When gaseous SiCl3(acac) (name: (acetylacetonato)trichlorosilane) is calculated with G0W0@ωB97X-D3(BJ)//ωB97X-D3(BJ), the binding energy of occupied level 13 (counted from the highest, with levels of like energy grouped) is 14.7 eV, the binding energy of occupied level 14 (counted from the highest, with levels of like energy grouped) is 15.2 eV, the binding energy of occupied level 15 (counted from the highest, with levels of like energy grouped) is 15.9 eV, the binding energy of occupied level 16 (counted from the highest, with levels of like energy grouped) is 16.0 eV, the binding energy of occupied level 17 (counted from the highest, with levels of like energy grouped) is 16.2 eV and the binding energy of occupied level 18 (counted from the highest, with levels of like energy grouped) is 16.6 eV. We ran G0W0@ωB97X-D3(BJ)//ωB97X-D3(BJ) on gaseous Sb(OEt)2 (name: diethoxoantimony) (remark: not checked against measurements) and found that its binding energy of occupied level 13 (counted from the highest, with levels of like energy grouped) is 15.0 eV, its binding energy of occupied level 14 (counted from the highest, with levels of like energy grouped) is 15.7 eV, its binding energy of occupied level 15 (counted from the highest, with levels of like energy grouped) is 15.8 eV, its binding energy of occupied level 16 (counted from the highest, with levels of like energy grouped) is 16.1 eV, its binding energy of occupied level 17 (counted from the highest, with levels of like energy grouped) is 17.6 eV and its binding energy of occupied level 18 (counted from the highest, with levels of like energy grouped) is 17.9 eV. When gaseous CrI2 (name: chromium diiodide) is calculated with G0W0@ωB97X-D3(BJ)//ωB97X-D3(BJ) (remark: not checked against measurements), the binding energy of occupied level 13 (counted from the highest, with levels of like energy grouped) is 12.6 eV and the binding energy of occupied level 14 (counted from the highest, with levels of like energy grouped) is 20.8 eV. When gaseous CrOCl3 (name: trichlorooxochromium) is calculated with G0W0@ωB97X-D3(BJ)//ωB97X-D3(BJ) (remark: not checked against measurements), the binding energy of occupied level 13 (counted from the highest, with levels of like energy grouped) is 15.5 eV, the binding energy of occupied level 14 (counted from the highest, with levels of like energy grouped) is 15.7 eV, the binding energy of occupied level 15 (counted from the highest, with levels of like energy grouped) is 25.3 eV, the binding energy of occupied level 16 (counted from the highest, with levels of like energy grouped) is 25.7 eV and the binding energy of occupied level 17 (counted from the highest, with levels of like energy grouped) is 30.3 eV. When gaseous Zn(OSiMe3) (name: (trimethylsiloxo)zinc) is calculated with G0W0@ωB97X-D3(BJ)//ωB97X-D3(BJ) (remark: not checked against measurements), the binding energy of occupied level 13 (counted from the highest, with levels of like energy grouped) is 17.6 eV, the binding energy of occupied level 14 (counted from the highest, with levels of like energy grouped) is 17.8 eV, the binding energy of occupied level 15 (counted from the highest, with levels of like energy grouped) is 21.8 eV, the binding energy of occupied level 16 (counted from the highest, with levels of like energy grouped) is 22.6 eV and the binding energy of occupied level 17 (counted from the highest, with levels of like energy grouped) is 28.5 eV. We ran G0W0@ωB97X-D3(BJ)//ωB97X-D3(BJ) on gaseous Se(NMe2)2 (name: bis(dimethylamido)selenium) and found that its binding energy of occupied level 13 (counted from the highest, with levels of like energy grouped) is 18.9 eV. When gaseous Ni(CO)2(PMe3) (name: dicarbonyl(trimethylphosphine)nickel) is calculated with G0W0@ωB97X-D3(BJ)//ωB97X-D3(BJ) (remark: not checked against measurements), the binding energy of occupied level 13 (counted from the highest, with levels of like energy grouped) is 15.2 eV, the binding energy of occupied level 14 (counted from the highest, with levels of like energy grouped) is 15.2 eV, the binding energy of occupied level 15 (counted from the highest, with levels of like energy grouped) is 15.2 eV, the binding energy of occupied level 16 (counted from the highest, with levels of like energy grouped) is 15.6 eV, the binding energy of occupied level 17 (counted from the highest, with levels of like energy grouped) is 18.2 eV and the binding energy of occupied level 18 (counted from the highest, with levels of like energy grouped) is 18.2 eV. We ran G0W0@ωB97X-D3(BJ)//ωB97X-D3(BJ) on gaseous Hf(NMe2)(OEt) (name: (dimethylamido)(ethoxo)hafnium) (remark: not checked against measurements) and found that its binding energy of occupied level 13 (counted from the highest, with levels of like energy grouped) is 16.2 eV, its binding energy of occupied level 14 (counted from the highest, with levels of like energy grouped) is 20.2 eV, its binding energy of occupied level 15 (counted from the highest, with levels of like energy grouped) is 23.0 eV, its binding energy of occupied level 16 (counted from the highest, with levels of like energy grouped) is 24.0 eV, its binding energy of occupied level 17 (counted from the highest, with levels of like energy grouped) is 27.2 eV and its binding energy of occupied level 18 (counted from the highest, with levels of like energy grouped) is 30.1 eV. When gaseous Mo(PF3)5 (name: pentakis(trifluorophosphine)molybdenum) is calculated with G0W0@ωB97X-D3(BJ)//ωB97X-D3(BJ) (remark: not checked against measurements), the binding energy of occupied level 13 (counted from the highest, with levels of like energy grouped) is 18.5 eV, the binding energy of occupied level 14 (counted from the highest, with levels of like energy grouped) is 18.8 eV, the binding energy of occupied level 15 (counted from the highest, with levels of like energy grouped) is 19.5 eV, the binding energy of occupied level 16 (counted from the highest, with levels of like energy grouped) is 19.5 eV, the binding energy of occupied level 17 (counted from the highest, with levels of like energy grouped) is 19.7 eV and the binding energy of occupied level 18 (counted from the highest, with levels of like energy grouped) is 22.6 eV. We ran G0W0@ωB97X-D3(BJ)//ωB97X-D3(BJ) on gaseous SiF3(hfac) (name: trifluoro(hexafluoroacetylacetonato)silane) and found that its binding energy of occupied level 13 (counted from the highest, with levels of like energy grouped) is 18.1 eV, its binding energy of occupied level 14 (counted from the highest, with levels of like energy grouped) is 18.6 eV, its binding energy of occupied level 15 (counted from the highest, with levels of like energy grouped) is 18.6 eV and its binding energy of occupied level 16 (counted from the highest, with levels of like energy grouped) is 19.6 eV. When gaseous Fe(CO)3(PF3) (name: tricarbonyl(trifluorophosphine)iron) is calculated with G0W0@ωB97X-D3(BJ)//ωB97X-D3(BJ) (remark: not checked against measurements; a ground state's spin is unsure), the binding energy of occupied level 13 (counted from the highest, with levels of like energy grouped) is 16.1 eV, the binding energy of occupied level 14 (counted from the highest, with levels of like energy grouped) is 16.4 eV, the binding energy of occupied level 15 (counted from the highest, with levels of like energy grouped) is 16.7 eV, the binding energy of occupied level 16 (counted from the highest, with levels of like energy grouped) is 17.3 eV, the binding energy of occupied level 17 (counted from the highest, with levels of like energy grouped) is 18.5 eV and the binding energy of occupied level 18 (counted from the highest, with levels of like energy grouped) is 19.2 eV. We ran G0W0@ωB97X-D3(BJ)//ωB97X-D3(BJ) on gaseous IrF2(OH) (name: difluoro(hydroxo)iridium) (remark: not checked against measurements) and found that its binding energy of occupied level 13 (counted from the highest, with levels of like energy grouped) is 16.0 eV, its binding energy of occupied level 14 (counted from the highest, with levels of like energy grouped) is 16.5 eV, its binding energy of occupied level 15 (counted from the highest, with levels of like energy grouped) is 17.1 eV, its binding energy of occupied level 16 (counted from the highest, with levels of like energy grouped) is 17.6 eV, its binding energy of occupied level 17 (counted from the highest, with levels of like energy grouped) is 17.9 eV and its binding energy of occupied level 18 (counted from the highest, with levels of like energy grouped) is 18.2 eV. When gaseous RhCp(SMe2) (name: (cyclopentadienyl)(dimethyl sulfide)rhodium) is calculated with G0W0@ωB97X-D3(BJ)//ωB97X-D3(BJ) (remark: not checked against measurements; a ground state's spin is unsure), the binding energy of occupied level 13 (counted from the highest, with levels of like energy grouped) is 12.1 eV, the binding energy of occupied level 14 (counted from the highest, with levels of like energy grouped) is 12.3 eV, the binding energy of occupied level 15 (counted from the highest, with levels of like energy grouped) is 12.6 eV, the binding energy of occupied level 16 (counted from the highest, with levels of like energy grouped) is 13.1 eV, the binding energy of occupied level 17 (counted from the highest, with levels of like energy grouped) is 13.2 eV and the binding energy of occupied level 18 (counted from the highest, with levels of like energy grouped) is 13.3 eV. We ran G0W0@ωB97X-D3(BJ)//ωB97X-D3(BJ) on gaseous ZrCp(NH2) (name: amido(cyclopentadienyl)zirconium) (remark: not checked against measurements) and found that its binding energy of occupied level 13 (counted from the highest, with levels of like energy grouped) is 18.0 eV, its binding energy of occupied level 14 (counted from the highest, with levels of like energy grouped) is 22.5 eV, its binding energy of occupied level 15 (counted from the highest, with levels of like energy grouped) is 24.9 eV, its binding energy of occupied level 16 (counted from the highest, with levels of like energy grouped) is 26.8 eV, its binding energy of occupied level 17 (counted from the highest, with levels of like energy grouped) is 34.9 eV and its binding energy of occupied level 18 (counted from the highest, with levels of like energy grouped) is 35.9 eV. We ran G0W0@ωB97X-D3(BJ)//ωB97X-D3(BJ) on gaseous TiCpCl3 (name: trichloro(cyclopentadienyl)titanium) (remark: not checked against measurements) and found that its binding energy of occupied level 13 (counted from the highest, with levels of like energy grouped) is 24.2 eV and its binding energy of occupied level 14 (counted from the highest, with levels of like energy grouped) is 28.3 eV. We ran G0W0@ωB97X-D3(BJ)//ωB97X-D3(BJ) on gaseous Si(CH2Ph)F3 (name: (benzyl)trifluorosilane) and found that its binding energy of occupied level 13 (counted from the highest, with levels of like energy grouped) is 16.6 eV, its binding energy of occupied level 14 (counted from the highest, with levels of like energy grouped) is 17.2 eV, its binding energy of occupied level 15 (counted from the highest, with levels of like energy grouped) is 17.6 eV, its binding energy of occupied level 16 (counted from the highest, with levels of like energy grouped) is 17.9 eV, its binding energy of occupied level 17 (counted from the highest, with levels of like energy grouped) is 18.1 eV and its binding energy of occupied level 18 (counted from the highest, with levels of like energy grouped) is 19.7 eV. When gaseous Co(vtms)(CO)2(NO) (name: dicarbonyl(nitrosyl)(vinyltrimethylsilane)cobalt) is calculated with G0W0@ωB97X-D3(BJ)//ωB97X-D3(BJ) (remark: not checked against measurements; spin-contaminated), the binding energy of occupied level 13 (counted from the highest, with levels of like energy grouped) is 11.0 eV, the binding energy of occupied level 14 (counted from the highest, with levels of like energy grouped) is 11.4 eV, the binding energy of occupied level 15 (counted from the highest, with levels of like energy grouped) is 11.5 eV, the binding energy of occupied level 16 (counted from the highest, with levels of like energy grouped) is 13.8 eV, the binding energy of occupied level 17 (counted from the highest, with levels of like energy grouped) is 13.8 eV and the binding energy of occupied level 18 (counted from the highest, with levels of like energy grouped) is 14.2 eV. We ran G0W0@ωB97X-D3(BJ)//ωB97X-D3(BJ) on gaseous Si(vinyl)Cl2 (name: dichloro(vinyl)silicon) (remark: not checked against measurements) and found that its binding energy of occupied level 13 (counted from the highest, with levels of like energy grouped) is 24.8 eV, its binding energy of occupied level 14 (counted from the highest, with levels of like energy grouped) is 25.2 eV and its binding energy of occupied level 15 (counted from the highest, with levels of like energy grouped) is 25.9 eV. We ran G0W0@ωB97X-D3(BJ)//ωB97X-D3(BJ) on gaseous Co(allyl)(CO)3 (name: (allyl)tricarbonylcobalt) (remark: not checked against measurements) and found that its binding energy of occupied level 13 (counted from the highest, with levels of like energy grouped) is 16.3 eV, its binding energy of occupied level 14 (counted from the highest, with levels of like energy grouped) is 16.7 eV, its binding energy of occupied level 15 (counted from the highest, with levels of like energy grouped) is 18.8 eV, its binding energy of occupied level 16 (counted from the highest, with levels of like energy grouped) is 19.0 eV, its binding energy of occupied level 17 (counted from the highest, with levels of like energy grouped) is 19.2 eV and its binding energy of occupied level 18 (counted from the highest, with levels of like energy grouped) is 21.9 eV. When gaseous Ge(OAc)2 (name: bis(acetato)germanium) is calculated with G0W0@ωB97X-D3(BJ)//ωB97X-D3(BJ), the binding energy of occupied level 13 (counted from the highest, with levels of like energy grouped) is 18.6 eV and the binding energy of occupied level 14 (counted from the highest, with levels of like energy grouped) is 19.5 eV. We ran G0W0@ωB97X-D3(BJ)//ωB97X-D3(BJ) on gaseous styrene and found that its binding energy of occupied level 13 (counted from the highest, with levels of like energy grouped) is 18.5 eV and its binding energy of occupied level 14 (counted from the highest, with levels of like energy grouped) is 19.7 eV. We ran G0W0@ωB97X-D3(BJ)//ωB97X-D3(BJ) on gaseous dmamp (name: 1-dimethylamino-2-methyl-2-propoxyl radical) (remark: not checked against measurements) and found that its binding energy of occupied level 13 (counted from the highest, with levels of like energy grouped) is 14.0 eV, its binding energy of occupied level 14 (counted from the highest, with levels of like energy grouped) is 14.3 eV, its binding energy of occupied level 15 (counted from the highest, with levels of like energy grouped) is 14.9 eV, its binding energy of occupied level 16 (counted from the highest, with levels of like energy grouped) is 14.9 eV, its binding energy of occupied level 17 (counted from the highest, with levels of like energy grouped) is 15.2 eV and its binding energy of occupied level 18 (counted from the highest, with levels of like energy grouped) is 16.1 eV. We ran G0W0@ωB97X-D3(BJ)//ωB97X-D3(BJ) on gaseous Mn(EtCp)2 (name: bis(ethylcyclopentadienyl)manganese) (remark: not checked against measurements; a ground state's spin is unsure) and found that its binding energy of occupied level 13 (counted from the highest, with levels of like energy grouped) is 13.0 eV, its binding energy of occupied level 14 (counted from the highest, with levels of like energy grouped) is 13.4 eV, its binding energy of occupied level 15 (counted from the highest, with levels of like energy grouped) is 13.6 eV, its binding energy of occupied level 16 (counted from the highest, with levels of like energy grouped) is 13.7 eV, its binding energy of occupied level 17 (counted from the highest, with levels of like energy grouped) is 14.5 eV and its binding energy of occupied level 18 (counted from the highest, with levels of like energy grouped) is 15.1 eV. When gaseous Pd(hfac) (name: (hexafluoroacetylacetonato)palladium) is calculated with G0W0@ωB97X-D3(BJ)//ωB97X-D3(BJ) (remark: not checked against measurements), the binding energy of occupied level 13 (counted from the highest, with levels of like energy grouped) is 14.1 eV, the binding energy of occupied level 14 (counted from the highest, with levels of like energy grouped) is 14.7 eV, the binding energy of occupied level 15 (counted from the highest, with levels of like energy grouped) is 14.9 eV, the binding energy of occupied level 16 (counted from the highest, with levels of like energy grouped) is 15.1 eV, the binding energy of occupied level 17 (counted from the highest, with levels of like energy grouped) is 15.4 eV and the binding energy of occupied level 18 (counted from the highest, with levels of like energy grouped) is 15.9 eV. When gaseous AlCl(NiPr2) (name: chloro(diisopropylamido)aluminium) is calculated with G0W0@ωB97X-D3(BJ)//ωB97X-D3(BJ) (remark: not checked against measurements), the binding energy of occupied level 13 (counted from the highest, with levels of like energy grouped) is 14.8 eV, the binding energy of occupied level 14 (counted from the highest, with levels of like energy grouped) is 15.0 eV, the binding energy of occupied level 15 (counted from the highest, with levels of like energy grouped) is 15.7 eV, the binding energy of occupied level 16 (counted from the highest, with levels of like energy grouped) is 16.6 eV, the binding energy of occupied level 17 (counted from the highest, with levels of like energy grouped) is 18.3 eV and the binding energy of occupied level 18 (counted from the highest, with levels of like energy grouped) is 19.9 eV. When gaseous Ru(allyl) (name: (allyl)ruthenium) is calculated with G0W0@ωB97X-D3(BJ)//ωB97X-D3(BJ) (remark: not checked against measurements), the binding energy of occupied level 13 (counted from the highest, with levels of like energy grouped) is 15.7 eV, the binding energy of occupied level 14 (counted from the highest, with levels of like energy grouped) is 18.1 eV, the binding energy of occupied level 15 (counted from the highest, with levels of like energy grouped) is 21.1 eV and the binding energy of occupied level 16 (counted from the highest, with levels of like energy grouped) is 24.3 eV. When gaseous RhCp(C2H4)(CO) (name: carbonyl(cyclopentadienyl)(ethylene)rhodium) is calculated with G0W0@ωB97X-D3(BJ)//ωB97X-D3(BJ) (remark: not checked against measurements), the binding energy of occupied level 13 (counted from the highest, with levels of like energy grouped) is 15.0 eV, the binding energy of occupied level 14 (counted from the highest, with levels of like energy grouped) is 15.2 eV, the binding energy of occupied level 15 (counted from the highest, with levels of like energy grouped) is 15.4 eV, the binding energy of occupied level 16 (counted from the highest, with levels of like energy grouped) is 15.9 eV, the binding energy of occupied level 17 (counted from the highest, with levels of like energy grouped) is 17.8 eV and the binding energy of occupied level 18 (counted from the highest, with levels of like energy grouped) is 18.2 eV. We ran G0W0@ωB97X-D3(BJ)//ωB97X-D3(BJ) on gaseous AsHPh (name: hydrido(phenyl)arsenic) (remark: not checked against measurements) and found that its binding energy of occupied level 13 (counted from the highest, with levels of like energy grouped) is 18.5 eV, its binding energy of occupied level 14 (counted from the highest, with levels of like energy grouped) is 18.8 eV, its binding energy of occupied level 15 (counted from the highest, with levels of like energy grouped) is 19.8 eV, its binding energy of occupied level 16 (counted from the highest, with levels of like energy grouped) is 20.0 eV, its binding energy of occupied level 17 (counted from the highest, with levels of like energy grouped) is 20.4 eV and its binding energy of occupied level 18 (counted from the highest, with levels of like energy grouped) is 23.7 eV. We ran G0W0@ωB97X-D3(BJ)//ωB97X-D3(BJ) on gaseous Rh(O)H (name: hydridooxorhodium) (remark: not checked against measurements) and found that its binding energy of occupied level 13 (counted from the highest, with levels of like energy grouped) is 27.6 eV and its binding energy of occupied level 14 (counted from the highest, with levels of like energy grouped) is 29.3 eV. When gaseous MoCp(OMe) (name: (cyclopentadienyl)(methoxo)molybdenum) is calculated with G0W0@ωB97X-D3(BJ)//ωB97X-D3(BJ) (remark: not checked against measurements), the binding energy of occupied level 13 (counted from the highest, with levels of like energy grouped) is 18.0 eV, the binding energy of occupied level 14 (counted from the highest, with levels of like energy grouped) is 21.8 eV, the binding energy of occupied level 15 (counted from the highest, with levels of like energy grouped) is 22.5 eV, the binding energy of occupied level 16 (counted from the highest, with levels of like energy grouped) is 26.8 eV and the binding energy of occupied level 17 (counted from the highest, with levels of like energy grouped) is 29.9 eV. We ran G0W0@ωB97X-D3(BJ)//ωB97X-D3(BJ) on gaseous WOCl4(NCMe) (name: (acetonitrile)tetrachlorooxotungsten) (remark: not checked against measurements) and found that its binding energy of occupied level 13 (counted from the highest, with levels of like energy grouped) is 17.0 eV, its binding energy of occupied level 14 (counted from the highest, with levels of like energy grouped) is 17.3 eV, its binding energy of occupied level 15 (counted from the highest, with levels of like energy grouped) is 18.7 eV, its binding energy of occupied level 16 (counted from the highest, with levels of like energy grouped) is 24.4 eV, its binding energy of occupied level 17 (counted from the highest, with levels of like energy grouped) is 25.1 eV and its binding energy of occupied level 18 (counted from the highest, with levels of like energy grouped) is 26.1 eV. When gaseous CoBr3 (name: cobalt tribromide) is calculated with G0W0@ωB97X-D3(BJ)//ωB97X-D3(BJ) (remark: not checked against measurements), the binding energy of occupied level 13 (counted from the highest, with levels of like energy grouped) is 13.4 eV, the binding energy of occupied level 14 (counted from the highest, with levels of like energy grouped) is 15.1 eV, the binding energy of occupied level 15 (counted from the highest, with levels of like energy grouped) is 15.8 eV, the binding energy of occupied level 16 (counted from the highest, with levels of like energy grouped) is 24.0 eV, the binding energy of occupied level 17 (counted from the highest, with levels of like energy grouped) is 24.5 eV and the binding energy of occupied level 18 (counted from the highest, with levels of like energy grouped) is 24.7 eV.